Na2PuF8 (I4/mmm, No. 139) was studied in r2SCAN, where its valence band effective density of states N_v at 300 K equals 1.8e+21 per cm³, its splitting between the top valence band and the next same-spin band equals 0.00 eV and its magnitude of the VBM offset between spin channels equals 0.42 eV.
Bi2NiMnO6 (C2/c, No. 15) was studied in r²SCAN+U, where its valence band effective density of states N_v at 300 K equals 1e+20 per cm³, its splitting between the top valence band and the next same-spin band equals 0.00 eV and its magnitude of the VBM offset between spin channels equals 0.08 eV.
MnSnSbO6 (C2/c) was studied in r²SCAN+U, where its valence band effective density of states N_v at 300 K equals 5.3e+19 per cm³, its splitting between the top valence band and the next same-spin band equals 0.20 eV and its magnitude of the VBM offset between spin channels equals 0.20 eV.
Within r²SCAN+U+rVV10, CoMn2O6 (P-31m, No. 162) is found to have a valence band effective density of states N_v at 300 K of 6e+20 per cm³, a splitting between the top valence band and the next same-spin band of 0.00 eV and a magnitude of the VBM offset between spin channels of 0.13 eV.
Mg3Mn2Si4O14 (C2/c, No. 15) was studied in r²SCAN+U, where its valence band effective density of states N_v at 300 K equals 5.9e+20 per cm³, its splitting between the top valence band and the next same-spin band equals 0.00 eV and its magnitude of the VBM offset between spin channels equals 0.57 eV.
Within r2SCAN, NaPa2WO8 (Cmmm, No. 65) is found to have a valence band effective density of states N_v at 300 K of 7.2e+20 per cm³, a splitting between the top valence band and the next same-spin band of 2.82 eV and a magnitude of the VBM offset between spin channels of 2.91 eV.
K3Ni2PaO6 (C2/m, No. 12) was studied in r²SCAN+U, where its valence band effective density of states N_v at 300 K equals 1.8e+20 per cm³, its splitting between the top valence band and the next same-spin band equals 0.03 eV and its magnitude of the VBM offset between spin channels equals 0.29 eV.
Within r2SCAN, Na2Cu(CO3)(SO4) (P21/m, No. 11) is found to have a valence band effective density of states N_v at 300 K of 4.8e+20 per cm³, a splitting between the top valence band and the next same-spin band of 0.00 eV and a magnitude of the VBM offset between spin channels of 0.20 eV.
Within r²SCAN+U, MgMn5Ti(PO4)6 (P1, No. 1) is found to have a valence band effective density of states N_v at 300 K of 1e+21 per cm³, a splitting between the top valence band and the next same-spin band of 0.48 eV and a magnitude of the VBM offset between spin channels of 0.70 eV.
Within r2SCAN, EuB2O4Cl (P-1) is found to have a valence band effective density of states N_v at 300 K of 4.3e+20 per cm³, a splitting between the top valence band and the next same-spin band of 0.15 eV and a magnitude of the VBM offset between spin channels of 0.10 eV.
Cs3MnF7 (P4/mbm, No. 127) was studied in r²SCAN+U, where its valence band effective density of states N_v at 300 K equals 1.6e+21 per cm³, its splitting between the top valence band and the next same-spin band equals 0.00 eV and its magnitude of the VBM offset between spin channels equals 0.00 eV.
Within r²SCAN+U+rVV10, Rb2V3Cl8 (C2/m) is found to have a valence band effective density of states N_v at 300 K of 9.3e+20 per cm³, a splitting between the top valence band and the next same-spin band of 0.06 eV and a magnitude of the VBM offset between spin channels of 0.20 eV.